Relaxed structures from a DFT study of these cases:
- a regular Si-Si bond with added 2 H near the interface of SiO2 on relaxed Si0.5Ge0.5(001)
- a regular Si-Si bond near the interface of SiO2 on relaxed Si0.5Ge0.5(001)

They can include metastable forms and reference structures, such as a clean host or a free molecule. Learned potentials proposed many of the starting structures, and made any amorphous part.

A periodic cell (Ge47H6O72Si89, charge +1, net moment 1 μB), relaxed in r2SCAN:
214
Lattice="11.1006 0 0 0 11.1006 0 0.0499 0.6202 30.3851" pbc="T T T"
O 10.423 5.514 0.072
O 11.013 0.401 0.359
Ge 1.629 7.316 0.449
O 5.283 9.144 0.431
O 3.523 10.984 0.444
Ge 6.628 1.133 0.501
H 8.559 8.019 0.544
H 5.38 5.742 0.614
Si 4.397 4.619 0.651
Si 7.517 6.988 0.71
Si 1.012 1.515 0.833
Si 9.946 10.328 0.77
Si 9.552 4.442 0.919
Si 5.843 8.299 1.728
Si 2.741 0.335 1.844
Ge 5.601 2.928 1.862
Si 2.709 5.707 1.888
Ge 0.1 8.593 1.908
Si 8.225 0.166 2.035
Ge 10.975 3.034 2.143
Si 8.336 5.68 2.396
Ge 4.2 7.144 3.162
Ge 4.153 1.604 3.301
Si 6.975 9.754 3.309
Si 1.531 9.91 3.282
Si 1.406 4.384 3.369
Ge 9.822 7.209 3.427
Ge 9.574 1.572 3.453
Si 6.908 4.222 3.459
Ge 0.037 0.134 4.699
Ge 5.551 0.101 4.67
Si 2.794 2.998 4.722
Ge 5.497 5.705 4.709
Si 2.869 8.531 4.668
Ge 0.06 5.736 4.817
Si 8.377 8.545 4.781
Si 8.292 2.964 4.882
Ge 1.433 1.569 6.095
Si 4.127 4.351 6.135
Ge 6.988 7.087 6.093
Ge 1.507 7.153 6.124
Si 4.162 9.881 6.1
Si 9.735 9.902 6.14
Ge 6.943 1.495 6.153
Si 9.708 4.356 6.16
Ge 0.032 2.975 7.522
Ge 5.547 2.969 7.521
Si 2.797 5.709 7.543
Si 8.33 5.699 7.534
Ge 0.049 8.539 7.53
Ge 5.583 8.529 7.497
Si 2.793 11.241 7.496
Si 8.357 11.234 7.536
Ge 4.137 1.551 8.905
Ge 9.717 1.555 8.906
Si 1.43 4.341 8.906
Si 6.983 4.321 8.908
Ge 4.172 7.117 8.898
Ge 9.703 7.112 8.899
Si 1.452 9.896 8.919
Si 6.987 9.883 8.898
Si 2.792 2.982 10.295
Si 8.36 2.963 10.294
Ge 5.568 5.692 10.299
Ge 11.102 5.676 10.301
Si 2.808 8.515 10.305
Si 8.326 8.524 10.286
Ge 0.038 11.253 10.323
Ge 5.585 11.252 10.303
Ge 1.453 1.595 11.714
Ge 7.008 1.58 11.704
Si 4.148 4.337 11.678
Si 9.701 4.308 11.696
Ge 1.439 7.073 11.676
Ge 6.972 7.113 11.687
Si 4.178 9.879 11.673
Si 9.688 9.875 11.652
Si 8.321 5.672 13.049
Ge 11.07 8.477 13.011
Si 2.849 11.262 13.049
Ge 0.031 3.002 13.135
Ge 5.6 3.045 13.079
Si 2.772 5.642 13.1
Ge 5.541 8.507 13.103
Si 8.371 11.238 13.076
Si 1.395 9.88 14.284
Ge 4.257 1.577 14.442
Ge 9.711 6.997 14.433
Si 7.029 9.842 14.433
Ge 9.706 1.571 14.493
Si 6.942 4.449 14.525
Ge 4.076 7.085 14.483
Si 1.452 4.317 14.587
Si 2.625 8.516 15.744
Si 8.323 3.036 15.821
Si 8.381 8.454 15.788
Ge 0.082 11.207 15.792
Ge 5.71 11.238 15.83
Si 2.823 2.858 15.913
Ge 0.052 5.735 15.992
Ge 5.516 5.835 15.98
Ge 3.749 10.246 16.884
Si 2.009 0.838 16.995
Si 10.188 9.394 16.968
Si 0.837 7.752 17.114
Si 7.131 1.56 17.166
Si 4.219 4.256 17.258
Si 6.952 7.312 17.298
Ge 9.818 4.149 17.355
H 10.811 3.074 17.814
O 8.37 0.905 18.053
O 7.633 6.181 18.238
O 6.381 8.449 18.345
H 3.945 9.859 18.342
Si 5.49 2.627 18.429
O 3.274 5.081 18.364
O 9.779 9.816 18.509
O 1.827 0.732 18.653
O 4.327 1.542 18.842
O 1.057 7.658 18.761
Si 8.799 5.455 19.09
Si 8.903 10.991 19.196
O 0.871 5.187 19.521
Si 2.885 1.546 19.578
O 2.226 3.003 19.609
Si 2.357 4.584 19.613
O 9.832 6.607 19.603
O 6.167 3.126 19.812
Si 0.33 6.682 19.834
Si 6.544 9.098 19.827
O 7.573 10.339 19.854
O 9.852 0.668 20.269
O 8.107 4.775 20.395
O 5.094 9.62 20.356
Si 6.66 4.221 20.878
O 5.551 5.397 20.922
O 7.066 7.989 20.907
O 2.968 4.997 21.039
O 3.136 1.034 21.072
O 3.87 7.421 21.105
O 0.67 7.109 21.345
Si 4.172 5.906 21.578
Si 4.294 8.906 21.583
Si 10.386 11.383 21.759
O 2.988 9.726 22.032
O 9.891 9.858 21.952
O 0.881 11.404 22.055
Si 2.48 11.253 22.248
O 6.785 3.474 22.289
Si 6.818 7.979 22.515
O 9.678 1.251 22.827
O 5.387 8.718 22.789
Si 0.517 6.882 22.935
O 6.821 6.47 23.077
O 4.172 5.79 23.191
O 11.01 5.438 23.321
O 7.977 8.732 23.311
Si 9.528 9.112 23.33
O 10.564 7.921 23.545
O 3.029 0.63 23.692
O 1.938 7.07 23.667
Si 6.468 3.048 23.81
O 5.043 2.312 23.944
O 9.586 3.497 24.062
Si 9.157 1.968 24.17
O 7.548 1.936 24.267
Si 3.174 6.306 24.361
Si 10.028 4.956 24.51
Si 7.13 5.917 24.573
O 9.678 10.078 24.576
O 6.547 4.407 24.706
O 8.735 5.901 24.73
Si 3.977 1.408 24.751
O 2.69 5.019 25.198
O 3.914 7.35 25.34
O 9.758 1.329 25.534
O 3.037 2.43 25.573
O 6.49 6.933 25.669
Si 10.172 10.898 25.831
O 4.697 11.519 25.834
O 10.795 4.902 25.925
O 0.677 10.783 26.005
Si 3.109 3.882 26.255
Si 5.148 7.539 26.368
O 5.237 9.106 26.779
O 4.566 4.185 26.894
Si 4.498 10.515 27.104
O 9.485 10.262 27.156
O 2.907 10.296 27.294
Si 1.453 10.945 27.418
O 2.107 3.894 27.502
Si 10.532 4.967 27.506
O 4.895 6.676 27.722
O 1.409 1.394 27.825
O 9.012 5.427 27.851
Si 5.041 5.112 28.128
O 0.463 6.081 28.105
O 10.799 3.504 28.185
Si 1.198 2.891 28.353
O 6.574 4.7 28.427
Si 10.15 9.737 28.529
O 0.63 10.122 28.546
O 5.011 11.119 28.542
O 10.122 8.143 28.767
Si 7.905 5.367 29.03
Si 0.099 7.058 29.342
O 4.156 4.843 29.466
H 7.396 2.266 29.647
O 7.489 6.824 29.637
O 9.365 10.48 29.724
O 1.637 2.916 29.908
O 8.511 4.441 30.239
Si 5.027 11.228 30.176
H 2.766 8.893 30.354

A periodic cell (Ge47H6O72Si89, charge +1, net moment 1 μB), relaxed in r2SCAN:
214
Lattice="11.1006 0 0 0 11.1006 0 0.0499 0.6202 30.3851" pbc="T T T"
H 2.748 8.331 0.03
O 10.459 5.61 0.158
O 10.885 0.303 0.405
O 5.365 9.215 0.42
O 3.538 10.998 0.433
Ge 6.653 1.16 0.512
Ge 1.691 7.329 0.485
Si 0.916 1.426 0.742
H 2.928 2.951 0.711
Si 3.911 4.058 0.687
H 5.712 5.637 0.735
Si 6.917 6.513 0.752
Si 9.571 4.479 0.908
Si 9.883 10.2 0.857
Si 5.894 8.383 1.73
Si 2.707 0.345 1.802
Ge 5.633 2.93 1.901
Si 2.787 5.732 1.919
Ge 0.122 8.545 1.962
Si 8.213 0.166 2.067
Ge 11.005 3.035 2.082
Si 8.307 5.677 2.379
Ge 4.26 7.169 3.174
Ge 4.138 1.586 3.297
Si 6.97 9.784 3.349
Si 1.545 9.912 3.288
Ge 9.605 1.589 3.431
Si 1.417 4.393 3.352
Ge 9.788 7.191 3.427
Si 6.925 4.211 3.494
Ge 0.042 0.136 4.695
Si 2.789 2.995 4.716
Ge 5.509 5.698 4.728
Si 2.88 8.526 4.672
Ge 5.516 11.195 4.694
Ge 0.035 5.711 4.804
Si 8.37 8.54 4.794
Si 8.306 2.939 4.892
Ge 1.432 1.569 6.098
Si 4.12 4.345 6.134
Ge 1.493 7.14 6.103
Ge 6.988 7.082 6.111
Si 4.15 9.869 6.126
Si 9.735 9.904 6.139
Ge 6.937 1.483 6.155
Si 9.704 4.342 6.173
Ge 0.031 2.968 7.53
Ge 5.545 2.967 7.521
Si 2.785 5.705 7.535
Si 8.331 5.693 7.544
Ge 0.049 8.533 7.524
Ge 5.58 8.522 7.513
Si 2.784 11.241 7.507
Si 8.352 11.226 7.541
Ge 4.135 1.551 8.908
Ge 9.71 1.551 8.91
Si 1.426 4.34 8.909
Si 6.977 4.319 8.912
Ge 4.159 7.11 8.9
Ge 9.704 7.112 8.902
Si 1.444 9.893 8.922
Si 6.984 9.878 8.907
Si 2.789 2.983 10.297
Si 8.356 2.963 10.298
Ge 5.559 5.689 10.302
Ge 11.1 5.676 10.305
Si 2.803 8.515 10.307
Si 8.325 8.52 10.293
Ge 0.03 11.25 10.326
Ge 5.582 11.253 10.307
Ge 1.448 1.596 11.713
Ge 7.002 1.582 11.707
Si 4.143 4.337 11.683
Si 9.696 4.311 11.7
Ge 1.435 7.074 11.678
Ge 6.966 7.111 11.688
Si 4.172 9.881 11.675
Si 9.681 9.876 11.657
Ge 11.068 8.48 13.012
Ge 0.029 3.005 13.138
Ge 5.596 3.046 13.083
Si 2.767 5.645 13.102
Si 8.314 5.673 13.054
Ge 5.538 8.509 13.103
Si 8.366 11.243 13.079
Si 2.846 11.267 13.05
Si 1.39 9.887 14.282
Ge 4.253 1.582 14.448
Ge 9.707 7.004 14.432
Si 7.023 9.848 14.433
Ge 9.7 1.578 14.495
Si 6.935 4.449 14.532
Ge 4.069 7.09 14.481
Si 1.45 4.322 14.59
Si 2.622 8.525 15.739
Si 8.319 3.038 15.83
Si 8.381 8.465 15.784
Ge 0.078 11.216 15.789
Ge 5.706 11.241 15.834
Si 2.824 2.869 15.922
Ge 0.047 5.742 15.99
Ge 5.504 5.838 15.979
Ge 3.741 10.255 16.886
Si 2.004 0.848 16.994
Si 10.183 9.41 16.973
Si 0.831 7.764 17.102
Si 7.123 1.562 17.174
Si 4.211 4.271 17.28
Si 6.942 7.321 17.275
Ge 9.813 4.163 17.359
H 10.806 3.091 17.826
O 8.349 0.912 18.08
O 7.624 6.198 18.224
O 6.362 8.466 18.307
H 3.931 9.871 18.344
Si 5.49 2.639 18.44
O 3.251 5.084 18.383
O 9.788 9.841 18.515
O 1.816 0.743 18.65
O 1.059 7.675 18.745
O 4.308 1.573 18.844
Si 8.792 5.484 19.081
Si 8.893 10.995 19.216
O 0.849 5.217 19.546
Si 2.865 1.562 19.58
O 2.186 3.011 19.621
Si 2.327 4.593 19.63
O 9.819 6.644 19.586
O 6.207 3.091 19.821
Si 0.318 6.722 19.828
Si 6.527 9.084 19.801
O 7.571 10.312 19.861
O 9.824 0.675 20.305
O 5.079 9.609 20.333
O 8.099 4.809 20.385
Si 6.678 4.203 20.882
O 5.516 5.326 20.932
O 7.027 7.939 20.853
O 3.132 1.038 21.067
O 2.932 4.997 21.061
O 3.878 7.401 21.106
O 0.647 7.206 21.326
Si 4.156 5.883 21.592
Si 4.293 8.895 21.569
Si 10.384 11.408 21.79
O 2.998 9.724 22.031
O 9.848 9.907 22.023
O 0.886 11.382 22.037
Si 2.483 11.251 22.241
O 6.882 3.46 22.29
Si 6.796 7.921 22.462
O 5.398 8.71 22.763
O 9.752 1.307 22.876
Si 0.51 6.945 22.913
O 6.758 6.415 23.029
O 10.952 5.503 23.221
O 4.15 5.777 23.206
O 7.985 8.608 23.253
Si 9.489 9.109 23.367
O 1.936 7.08 23.64
O 10.615 8.002 23.596
O 3.019 0.644 23.686
Si 6.528 3.024 23.802
O 5.156 2.185 23.859
O 7.667 2.018 24.339
Si 9.276 1.986 24.258
O 9.82 3.48 24.258
Si 3.17 6.351 24.365
Si 10.069 5.031 24.491
Si 7.082 5.889 24.532
Si 4.013 1.421 24.705
O 6.476 4.391 24.689
O 8.685 5.842 24.655
O 9.443 10.029 24.661
O 2.702 5.117 25.279
O 3.923 7.432 25.296
O 3.153 2.55 25.456
O 9.844 1.252 25.587
O 6.478 6.935 25.622
O 4.655 11.545 25.84
O 10.883 5.254 25.864
Si 10.1 10.789 25.881
O 0.592 10.474 25.992
Si 3.171 3.935 26.261
Si 5.158 7.59 26.327
O 5.266 9.154 26.743
O 4.605 4.252 26.939
Si 4.475 10.528 27.093
O 2.886 10.25 27.285
O 9.424 10.264 27.261
Si 1.406 10.855 27.345
Si 10.592 5.049 27.429
O 1.328 1.354 27.466
O 2.156 3.817 27.49
O 4.905 6.76 27.699
O 9.085 5.54 27.79
O 10.755 3.484 27.867
Si 1.105 2.796 28.129
Si 5.089 5.212 28.145
O 0.573 5.964 28.231
O 6.636 4.832 28.406
O 4.984 11.145 28.526
Si 10.153 9.691 28.584
O 0.597 10.224 28.607
O 10.273 8.089 28.665
Si 7.993 5.473 28.974
Si 0.192 7.037 29.378
O 4.237 4.993 29.494
O 7.645 6.94 29.63
H 7.453 2.326 29.69
O 1.395 2.679 29.702
O 9.309 10.213 29.859
O 8.595 4.502 30.152
Si 5.044 11.278 30.155

A periodic cell (Ge47H6O72Si89, charge +1, net moment 1 μB), relaxed in r2SCAN:
214
Lattice="11.1006 0 0 0 11.1006 0 0.0499 0.6202 30.3851" pbc="T T T"
O 10.366 5.642 0.117
O 10.927 0.411 0.276
Ge 1.64 7.311 0.429
O 3.448 11.045 0.416
Ge 6.599 1.152 0.514
O 5.233 9.236 0.521
Si 0.914 1.51 0.846
Si 9.922 10.293 0.762
Si 9.497 4.49 0.879
Si 4.633 4.815 0.887
Si 6.38 6.404 0.919
Si 2.654 0.337 1.841
Ge 5.599 2.902 1.936
Si 2.728 5.761 1.922
Si 5.671 8.377 1.855
Ge 0.071 8.578 1.897
Si 8.196 0.146 2.017
Ge 10.903 3.072 2.127
Si 8.117 5.671 2.253
Ge 4.066 1.599 3.311
Ge 4.089 7.213 3.306
Ge 9.662 7.193 3.315
Si 6.926 9.779 3.338
Si 1.475 9.905 3.305
Si 1.375 4.388 3.352
Ge 9.522 1.579 3.451
Si 6.88 4.208 3.54
Ge 5.481 0.11 4.676
Ge 11.077 0.143 4.69
Si 2.735 3.008 4.731
Ge 5.442 5.704 4.746
Ge 11.051 5.745 4.729
Si 8.321 8.535 4.769
Si 2.74 8.563 4.766
Si 8.258 2.935 4.92
Ge 1.378 1.571 6.103
Ge 1.366 7.142 6.135
Ge 6.939 7.093 6.114
Si 4.104 9.898 6.138
Si 9.676 9.898 6.136
Ge 6.874 1.488 6.178
Si 4.063 4.353 6.159
Si 9.67 4.357 6.162
Si 2.74 0.158 7.511
Ge 5.493 2.974 7.531
Ge 11.088 2.985 7.522
Si 2.708 5.713 7.526
Si 8.29 5.699 7.53
Ge 5.534 8.538 7.504
Ge 11.068 8.546 7.547
Si 8.299 11.226 7.531
Ge 4.086 1.562 8.925
Ge 9.665 1.555 8.9
Si 1.381 4.344 8.921
Si 6.939 4.326 8.911
Ge 4.105 7.119 8.887
Ge 9.641 7.114 8.921
Si 1.398 9.9 8.924
Si 6.94 9.884 8.914
Si 2.749 2.994 10.3
Si 8.318 2.967 10.285
Ge 5.515 5.7 10.28
Ge 11.057 5.683 10.303
Si 2.763 8.523 10.296
Si 8.276 8.528 10.296
Ge 5.542 11.261 10.304
Ge 11.09 11.261 10.316
Ge 1.412 1.6 11.712
Ge 6.971 1.587 11.707
Si 4.114 4.345 11.681
Si 9.661 4.308 11.695
Ge 1.402 7.081 11.679
Ge 6.92 7.114 11.685
Si 4.136 9.883 11.673
Si 9.647 9.881 11.655
Si 8.28 5.676 13.035
Ge 11.038 8.49 13.005
Si 2.815 11.272 13.041
Ge 11.1 3.009 13.127
Ge 5.57 3.057 13.076
Si 2.746 5.653 13.097
Ge 5.505 8.515 13.098
Si 8.338 11.248 13.073
Si 1.366 9.892 14.28
Ge 4.229 1.584 14.44
Ge 9.675 7.002 14.417
Si 6.995 9.85 14.429
Ge 9.681 1.579 14.489
Si 6.917 4.457 14.526
Ge 4.056 7.09 14.486
Si 1.428 4.321 14.577
Si 2.607 8.528 15.73
Si 8.306 3.046 15.815
Si 8.356 8.463 15.775
Ge 0.061 11.222 15.791
Ge 5.689 11.249 15.831
Si 2.8 2.871 15.913
Ge 0.03 5.745 15.966
Ge 5.507 5.849 15.986
Si 10.171 9.396 16.946
Ge 3.727 10.254 16.885
Si 1.989 0.851 16.998
Si 0.82 7.756 17.083
Si 7.132 1.563 17.163
Ge 9.812 4.162 17.339
Si 4.221 4.255 17.251
Si 6.952 7.324 17.308
H 10.809 3.09 17.802
O 8.38 0.914 18.048
O 7.655 6.215 18.262
H 3.921 9.859 18.344
Si 5.492 2.628 18.42
O 3.307 5.072 18.393
O 6.385 8.459 18.369
O 9.761 9.797 18.496
O 1.817 0.755 18.662
O 1.055 7.657 18.73
O 4.331 1.538 18.83
Si 8.818 5.46 19.09
Si 8.912 10.991 19.18
O 0.903 5.187 19.537
Si 2.898 1.544 19.578
Si 2.388 4.585 19.638
O 9.856 6.59 19.65
O 2.257 3.006 19.67
O 6.132 3.138 19.823
Si 0.361 6.685 19.821
Si 6.565 9.116 19.84
O 7.581 10.368 19.865
O 9.887 0.643 20.254
O 8.12 4.756 20.385
O 5.119 9.627 20.395
Si 6.673 4.22 20.872
O 7.119 8.026 20.928
O 5.589 5.418 20.954
O 3.173 1.007 21.064
O 2.995 5.018 21.065
O 3.909 7.435 21.187
O 0.762 7.148 21.316
Si 4.207 5.908 21.61
Si 4.344 8.922 21.638
Si 10.423 11.353 21.734
O 9.971 9.815 21.941
O 3.043 9.739 22.115
O 0.912 11.412 22.062
O 6.799 3.473 22.291
Si 2.512 11.267 22.259
Si 6.891 8.014 22.533
O 9.669 1.185 22.807
O 5.458 8.74 22.832
Si 0.598 6.871 22.891
O 6.911 6.495 23.081
O 11.115 5.399 23.215
O 4.21 5.753 23.229
O 8.047 8.768 23.348
Si 9.616 9.089 23.329
O 10.599 7.851 23.52
O 3.037 0.694 23.7
O 1.992 7.077 23.687
Si 6.513 3.064 23.817
O 5.088 2.337 24.006
O 9.681 3.457 23.996
Si 9.199 1.946 24.136
O 7.593 1.954 24.274
Si 10.155 4.914 24.418
Si 3.243 6.344 24.384
Si 7.255 5.918 24.553
O 9.87 10.029 24.584
O 6.629 4.428 24.708
O 8.863 5.856 24.689
Si 3.983 1.446 24.77
O 2.755 5.128 25.332
O 4.043 7.403 25.308
O 9.8 1.312 25.503
O 3.05 2.51 25.565
O 6.633 6.941 25.666
O 11.014 4.85 25.79
Si 10.265 10.908 25.833
O 4.643 11.547 25.882
O 0.768 10.869 26.069
Si 3.195 3.926 26.289
Si 5.29 7.59 26.319
O 5.385 9.148 26.751
O 4.682 4.204 26.886
Si 4.533 10.489 27.119
O 9.562 10.275 27.156
Si 10.65 4.715 27.346
O 2.967 10.088 27.285
O 9.056 4.918 27.511
Si 1.582 10.874 27.463
O 2.348 3.878 27.671
O 5.015 6.717 27.682
O 1.818 1.298 27.921
O 10.996 3.224 27.911
Si 5.184 5.17 28.055
O 0.394 5.843 28.169
Si 1.381 2.772 28.358
O 6.608 4.632 28.502
Si 10.214 9.701 28.513
O 10.229 8.073 28.593
O 0.678 10.132 28.583
O 4.984 11.111 28.565
Si 8.091 5.197 28.767
H 8.629 7.379 28.812
O 7.867 6.792 28.953
H 3.349 4.612 29.343
Si 0.143 6.972 29.314
O 4.242 4.984 29.488
H 7.358 2.298 29.66
O 9.368 10.278 29.754
O 1.612 2.941 29.942
O 8.676 4.406 30.057
Si 4.971 11.28 30.202
H 2.772 8.871 30.288

A periodic cell (Ge47H6O72Si89, charge +2), relaxed in r2SCAN:
214
Lattice="11.1006 0 0 0 11.1006 0 0.0499 0.6202 30.3851" pbc="T T T"
O 10.433 5.509 0.084
O 11.013 0.414 0.338
O 5.265 9.151 0.439
O 3.508 10.998 0.432
Ge 6.613 1.152 0.502
Ge 1.654 7.302 0.455
H 8.487 7.988 0.523
Si 4.697 4.936 0.685
Si 7.447 6.944 0.682
Si 1.008 1.524 0.83
Si 9.951 10.332 0.758
Si 9.55 4.442 0.922
Si 5.817 8.279 1.722
Si 2.741 0.339 1.843
Ge 5.569 2.977 1.839
Si 2.771 5.666 1.854
Ge 0.104 8.584 1.902
Si 8.219 0.172 2.027
Ge 10.975 3.041 2.154
Si 8.309 5.679 2.386
Ge 4.186 7.14 3.163
Ge 4.16 1.617 3.284
Si 6.97 9.747 3.287
Si 1.529 9.906 3.272
Ge 9.572 1.569 3.446
Si 1.422 4.394 3.351
Ge 9.807 7.203 3.404
Si 6.909 4.204 3.455
Ge 0.041 0.131 4.699
Ge 5.549 0.096 4.663
Si 2.796 2.996 4.719
Ge 5.501 5.71 4.707
Si 2.862 8.528 4.677
Ge 0.054 5.729 4.805
Si 8.371 8.547 4.777
Si 8.29 2.958 4.892
Ge 6.935 1.486 6.146
Ge 1.434 1.571 6.088
Si 4.128 4.352 6.123
Ge 1.494 7.15 6.115
Ge 6.987 7.088 6.087
Si 4.16 9.881 6.093
Si 9.732 9.9 6.131
Si 9.704 4.357 6.154
Ge 0.032 2.974 7.524
Ge 5.54 2.968 7.526
Si 2.794 5.708 7.542
Si 8.326 5.699 7.539
Ge 0.043 8.537 7.535
Ge 5.581 8.526 7.502
Si 2.793 11.241 7.501
Si 8.354 11.23 7.54
Ge 4.135 1.55 8.906
Ge 9.712 1.556 8.902
Si 1.43 4.34 8.901
Si 6.977 4.32 8.905
Ge 4.166 7.117 8.894
Ge 9.7 7.111 8.898
Si 1.449 9.895 8.915
Si 6.983 9.881 8.897
Si 2.788 2.981 10.304
Si 8.355 2.962 10.301
Ge 5.562 5.69 10.307
Ge 11.101 5.675 10.307
Si 2.804 8.514 10.312
Si 8.322 8.521 10.295
Ge 0.035 11.253 10.328
Ge 5.582 11.251 10.312
Ge 1.448 1.593 11.716
Ge 7.003 1.579 11.708
Si 4.143 4.337 11.682
Si 9.698 4.307 11.697
Ge 1.437 7.071 11.677
Ge 6.968 7.112 11.689
Si 4.174 9.877 11.675
Si 9.684 9.876 11.652
Ge 11.066 8.476 13.019
Ge 0.026 3 13.145
Ge 5.596 3.043 13.09
Si 2.768 5.641 13.111
Si 8.317 5.671 13.057
Ge 5.536 8.504 13.113
Si 8.369 11.238 13.085
Si 2.846 11.261 13.057
Si 1.392 9.878 14.286
Ge 4.252 1.574 14.448
Ge 9.708 6.996 14.437
Si 7.027 9.84 14.436
Ge 9.703 1.569 14.5
Si 6.938 4.449 14.532
Ge 4.071 7.084 14.49
Si 1.448 4.315 14.594
Si 2.621 8.516 15.749
Si 8.32 3.036 15.829
Si 8.377 8.451 15.793
Ge 0.077 11.202 15.798
Ge 5.706 11.234 15.836
Si 2.82 2.856 15.922
Ge 0.045 5.732 15.999
Ge 5.511 5.832 15.989
Ge 3.746 10.244 16.892
Si 2.005 0.834 17.001
Si 10.182 9.392 16.976
Si 0.832 7.751 17.116
Si 7.129 1.557 17.17
Si 4.215 4.255 17.269
Si 6.947 7.311 17.302
Ge 9.813 4.148 17.367
H 10.808 3.072 17.82
O 8.369 0.903 18.052
O 7.628 6.18 18.242
O 6.373 8.453 18.337
H 3.942 9.856 18.348
Si 5.487 2.622 18.436
O 3.269 5.076 18.374
O 9.772 9.813 18.514
O 1.821 0.725 18.655
O 4.32 1.541 18.843
O 1.057 7.657 18.758
Si 8.793 5.46 19.098
Si 8.895 10.99 19.201
O 0.863 5.187 19.522
Si 2.877 1.542 19.581
O 2.214 2.997 19.609
Si 2.347 4.578 19.62
O 9.828 6.611 19.605
O 6.176 3.113 19.814
Si 0.328 6.684 19.832
Si 6.535 9.097 19.822
O 7.56 10.342 19.852
O 9.843 0.668 20.274
O 8.102 4.778 20.402
O 5.082 9.608 20.352
Si 6.659 4.211 20.882
O 5.539 5.375 20.927
O 7.062 7.984 20.895
O 2.954 4.986 21.049
O 3.131 1.026 21.072
O 3.866 7.406 21.119
O 0.676 7.122 21.338
Si 4.163 5.889 21.586
Si 4.288 8.895 21.583
Si 10.38 11.38 21.761
O 2.983 9.715 22.034
O 9.882 9.855 21.951
O 0.875 11.395 22.055
Si 2.474 11.242 22.244
O 6.79 3.464 22.294
Si 6.816 7.971 22.502
O 9.678 1.247 22.835
O 5.387 8.711 22.786
Si 0.516 6.883 22.924
O 6.816 6.458 23.059
O 4.159 5.764 23.202
O 11.012 5.432 23.292
O 7.975 8.712 23.306
Si 9.523 9.103 23.326
O 10.565 7.917 23.544
O 3.029 0.62 23.688
O 1.933 7.069 23.668
Si 6.474 3.044 23.815
O 5.045 2.314 23.958
O 9.612 3.485 24.091
Si 9.165 1.96 24.182
O 7.555 1.939 24.282
Si 3.17 6.314 24.361
Si 10.044 4.958 24.494
Si 7.143 5.913 24.551
O 9.664 10.067 24.576
Si 3.968 1.405 24.742
O 6.554 4.408 24.706
O 8.745 5.895 24.712
O 2.683 5.053 25.246
O 3.925 7.371 25.318
O 9.763 1.312 25.545
O 3.007 2.438 25.541
O 6.507 6.936 25.649
Si 10.168 10.877 25.831
O 4.676 11.533 25.847
O 10.832 4.946 25.903
O 0.676 10.757 26.002
Si 3.119 3.873 26.235
Si 5.168 7.561 26.328
O 4.606 4.147 26.839
O 5.259 9.114 26.772
Si 4.497 10.513 27.104
O 9.486 10.237 27.157
O 2.911 10.252 27.287
Si 1.459 10.907 27.408
Si 10.554 4.963 27.48
O 2.216 3.864 27.575
O 4.911 6.663 27.675
O 1.449 1.365 27.809
O 9.03 5.396 27.829
Si 5.116 5.107 28.014
O 10.832 3.474 28.105
O 0.49 6.041 28.132
Si 1.208 2.851 28.329
O 6.595 4.673 28.42
Si 10.155 9.714 28.526
O 0.633 10.113 28.55
O 4.999 11.12 28.543
O 10.143 8.119 28.756
Si 7.935 5.354 29.018
H 3.3 4.391 29.284
O 4.172 4.813 29.406
Si 0.117 7.044 29.352
H 7.384 2.259 29.637
O 7.515 6.815 29.587
O 9.372 10.458 29.724
O 1.643 2.927 29.892
O 8.534 4.426 30.224
Si 5.018 11.232 30.178
H 2.769 8.894 30.341
